According to r²SCAN, Sc2MgTiO (P4/mmm) has a calculated energy gap of 0.00 eV.

According to HSE, Cu3 Sb4 Sc3 (I-43d, no. 220) has a calculated energy gap of 0.56 eV.

According to r²SCAN, C1 S3 Se3 Y8 (R-3m, no. 166) has a calculated energy gap of 0.00 eV.

According to HSE, C8H12MgN2O8 (P21/c, no. 14) has a calculated energy gap of 5.71 eV.

At the r2SCAN+U+rVV10 level, BaMoCl6 (R-3) shows a calculated energy gap of 0.93 eV.

According to HSE, NiInTaSe3 (P21/m) has a calculated energy gap of 0.00 eV.

At the r²SCAN level, Hf3 Li14 O14 Rb2 (Immm, no. 71) shows a calculated energy gap of 5.41 eV.

At the r²SCAN level, ordered Sr0.25Ca0.75MgSi2O6 (P2, no. 3) shows a calculated energy gap of 5.91 eV.